Computed values

Compound & Symmetry & Case & Theory & Remark & Formation energy [eV] \\
\hline
IrPd$_3$ & No. 139 & neutral Ir vacancy defect, supercell size: 32 atoms, chemical potential limit: Ir-rich & r2SCAN meta-GGA & - & 0.41 \\
Ti$_2$ZnSn & No. 123 & neutral Ti vacancy defect, 32-atom simulation cell, with respect to the elemental phases & r2SCAN meta-GGA & - & 1.48 \\
LaCu$_4$Ga$_6$ & No. 187 & neutral Ga vacancy defect (12-fold site), 33-atom simulation cell, with respect to the elemental phases & HSE06 hybrid DFT & doubtful: it includes the strain energy of another functional's geometry & 0.58 \\
CuGePSe & No. 160 & neutral Ge vacancy defect, 28-atom simulation cell, with respect to the elemental phases & HSE06 hybrid DFT & doubtful: it includes the strain energy of another functional's geometry & 3.14 \\
MgScNi & No. 123 & neutral Sc vacancy defect, 24-atom simulation cell, with respect to the elemental phases & DFT (PBEsol) & doubtful & 2.46 \\
AuAlS$_2$ & No. 84 & neutral S vacancy defect, 32-atom simulation cell, with respect to the elemental phases & PET-OMat-S+D3(BJ) (machine-learned potential) & - & 2.14 \\
Co$_9$Se$_8$ & No. 139 & neutral Se vacancy defect (5-fold site), supercell size: 34 atoms, chemical potential limit: Co-rich & SCAN+rVV10 & doubtful: it includes the strain energy of another functional's geometry & 1.76 \\
CoAl$_3$ & No. 63 & neutral B interstitial, supercell size: 24 atoms, chemical potential limit: Al-rich & r2SCAN meta-GGA & - & 2.36 \\
CrCoB & No. 69 & neutral Cr vacancy defect, 36-atom simulation cell, with respect to the elemental phases & DFT (PBEsol) & - & 2.08 \\
Rh$_2$CuSi & No. 123 & neutral He interstitial, 32-atom simulation cell, with respect to the elemental phases & r²SCAN+SOC & doubtful: it includes the strain energy of another functional's geometry & 4.12 \\
Mn$_3$CuSn$_2$S$_8$ & No. 160 & neutral Mn antisite on the Sn site (6-fold site), 28-atom simulation cell, with respect to the elemental phases & MACE-MPA-0 (machine-learned potential) & doubtful: it relaxed to a cell whose proportions differ from the given one's by over 8% & -0.54 \\
AgCu$_2$SbSe$_4$ & No. 121 & neutral Sb antisite on the Se site, 32-atom simulation cell, with respect to the elemental phases & DFT-LDA & doubtful: it includes the strain energy of another functional's geometry & 0.60 \\
Zr$_3$AlS & No. 63 & neutral interstitial S, 30-atom simulation cell, with respect to the elemental phases & DFT-LDA & doubtful: it includes the strain energy of another functional's geometry & -1.64 \\
In$_4$Ga$_3$As$_2$Sb$_5$ & No. 1 & neutral In vacancy defect (site 2 of 4), 28-atom simulation cell, with respect to the elemental phases & DFT-LDA & doubtful: it includes the strain energy of another functional's geometry & 0.88 \\
Pb$_2$CdSSe$_2$ & No. 107 & neutral interstitial Pb, 30-atom simulation cell, with respect to the elemental phases & DFT (PBEsol) & - & 3.03 \\
K$_2$SiAs$_2$ & No. 72 & neutral H interstitial, 30-atom simulation cell, with respect to the elemental phases & HSE06 hybrid DFT & doubtful: it includes the strain energy of another functional's geometry & 1.55 \\
FeCo$_3$ & No. 129 & neutral Fe vacancy defect, supercell size: 32 atoms, chemical potential limit: Fe-rich & PET-OMat-S (machine-learned potential) & - & 1.61 \\
YbCuPbSe$_3$ & No. 63 & neutral Pb antisite on the Yb site, 36-atom simulation cell, with respect to the elemental phases & DFT (PBEsol) & - & 3.70 \\
CsNbP$_2$O$_8$ & No. 12 & neutral interstitial P, 36-atom simulation cell, with respect to the elemental phases & PET-OMat-S (machine-learned potential) & - & 2.35 \\
In$_4$P$_3$As & No. 115 & neutral In vacancy defect (next to 4 P), 32-atom simulation cell, with respect to the elemental phases & DFT-LDA & doubtful: it includes the strain energy of another functional's geometry & 4.35 \\
YScCu & P31m & neutral Sc vacancy, 27-atom cell, from the pure elements & DFT (PBEsol) & - & 1.72 \\
ScInZnSe$_3$ & No. 63 & neutral In vacancy defect, 36-atom simulation cell, with respect to the elemental phases & PET-MAD-S 1.6 (machine-learned potential) & - & 0.55 \\
CuIn$_5$S$_4$Se$_4$ & No. 111 & neutral Se antisite on the In site (next to 4 Se), 28-atom simulation cell, with respect to the elemental phases & DFT (PBEsol) & - & 2.51 \\
Ni$_4$AuS$_8$ & No. 216 & neutral Au antisite on the Ni site, 26-atom simulation cell, with respect to the elemental phases & r2SCAN meta-GGA & - & 1.99 \\
Y$_6$TaNbO$_{14}$ & No. 12 & neutral O vacancy defect (site 1 of 5), 44-atom simulation cell, with respect to the elemental phases & r²SCAN+D3(BJ) & - & 6.22 \\
Pb$_5$SnSe$_6$ & No. 164 & neutral Pb vacancy defect (site 2 of 3), 36-atom simulation cell, with respect to the elemental phases & PET-OMat-S (machine-learned potential) & - & 1.38 \\
Pb$_2$Se$_5$ & No. 1 & neutral interstitial Pb, supercell size: 35 atoms, chemical potential limit: Pb-rich & DFT-LDA & doubtful: it includes the strain energy of another functional's geometry & -1.03 \\
CaIn$_6$Ga & No. 123 & neutral B interstitial, 32-atom simulation cell, with respect to the elemental phases & PET-OMat-S (machine-learned potential) & - & 1.71 \\
HfRhPtZn & No. 119 & neutral Pt antisite on the Zn site, 32-atom simulation cell, with respect to the elemental phases & DFT (PBEsol) & - & -0.21 \\
Ag2Cu3NiSn2 & Pmm2 & neutral Ni-on-Ag antisite, 32-atom cell, from the pure elements & PET-OMat-S (machine-learned potential) & - & -0.28 \\
GeTe & - & neutral Ge antisite on the Te site in a sheet, supercell size: 32 atoms, chemical potential limit: Te-rich & DFT (PBEsol) & - & 1.32 \\
Ag$_5$Hg$_4$P$_8$Cl$_5$ & No. 12 & neutral Ag vacancy defect (3-fold site), 44-atom simulation cell, with respect to the elemental phases & HSE06 hybrid DFT & doubtful: it includes the strain energy of another functional's geometry & 1.77 \\